Simulation summary

Task: estimate the HSEsol result for Co2AgCu [Cm] (remark: doubtful: it includes the strain energy of another functional's geometry).
Answer: relative energy E_rel (reference: P4mm ordering) -33.19 meV per atom

Task: estimate the MACE-MPA-0 (machine-learned potential) result for Rh₃Ti₂Y₂ [R-3m, No. 166].
Answer: G_Hill 30.76 GPa, Young's modulus E in the Hill approximation 78.06 GPa, C11 152.5 GPa, C12 69.84 GPa, C13 44.60 GPa and C33 39.32 GPa

Q: What does optPBE-vdW give for La3RuSn [Pm-3m] (at 4 GPa)?
A: The density of states N(E) averaged over approximately EF ± 0.2 eV is 0.571 states/eV per atom.

Q: What does HSE give for α-Al₄SiC₄ (biaxially strained by -3% in the (0001) plane)?
A: The lattice constant a is 3.171 Å, the unit-cell edge length c is 21.86 Å, the density is 3.212 g/cc, the mean nearest-neighbour distance is 1.910 Å, the shortest Al nearest-neighbour distance is 1.865 Å and the longest center-to-vertex distance in the Al coordination polyhedron is 2.096 Å.
When unstrained Al4SiC4 (hexagonal, P63mc) is measured, the density is 3.03 g/cm³. When unstrained Al4SiC4 (8H, P63mc) is measured, a = 3.277, c = 21.676 Å (X-ray diffraction).

Q: What does BEEF-vdW give for Cu2CdGeSe2Te2 [Fmm2] (-1.6% uniaxial strain along [100])?
A: The cell volume per atom is 27 A^3/atom.

Task: estimate the PET-OMat-S (machine-learned potential) result for RhReHf₂ [P4/mmm, No. 123] (with the lattice vectors of Hf₂MnRh).
Answer: bulk modulus 245 GPa

Q: What does PET-OMAD-S (machine-learned potential) give for LiAgIn2Sn2Se8 [Imm2]?
A: The wavenumber of the lowest-lying optical phonon at the Brillouin zone centre (negative if imaginary) is 36.09 1/cm.

Task: estimate the r²SCAN result for Al₆MnSi₂ [P-62m, No. 189].
Answer: cell volume per atom 15 A^3/atom

Q: What does r²SCAN give for BiCu₃O₆ [Cmmm, No. 65]?
A: The density of states N(E) averaged over approximately EF ± 0.2 eV is 0.860 states/eV per atom.

Task: estimate the GGA-PBEsol result for Mo₄Ta₃ [I4mm, No. 107].
Answer: enthalpy of formation -0.1 eV per atom

Q: What does SevenNet-0 (machine-learned potential) give for Co₂IrRu₃Ta₂ [Pmm2, No. 25]?
A: The wavenumber of the lowest-lying optical phonon at the Brillouin zone centre (negative if imaginary) is 72.87 1/cm.

Task: estimate the HSE result for InGaP2 [P3m1].
Answer: computed minimum direct band gap 1.449 eV
Measurements on Ga0.5In0.5P (alloy, F-43m) find a band gap of 1.9 eV (298 K, direct, disordered, lattice-matched to GaAs, spectroscopic ellipsometry).

Q: What does r²SCAN give for AuRb₂Cs₃SbAs [R3m, No. 160]?
A: The enthalpy of formation is -0.6 eV per atom.

Q: What does MS-B86bl give for β-uranium disilicide [P6/mmm, No. 191] (biaxially strained by +3% in the (10-10) plane, cell otherwise fixed)?
A: The net spin moment is 0.7 Bohr magnetons per atom.

Q: What does GGA-PBEsol give for Ga [R-3m] (-2.25% biaxial strain in the (0001) plane, other dimensions held)?
A: The density of states N(E) averaged over approximately EF ± 0.4 eV is 0.253 states/eV per atom and the average of the two in-plane principal stresses (tension taken as positive) is -3.229 GPa.

Task: estimate the r2SCAN+D3(BJ) result for TaSnTiS₆ [P3m1, No. 156] (under uniaxial strain of -1% in the [11-20] direction).
Answer: average transverse strain 0.220 %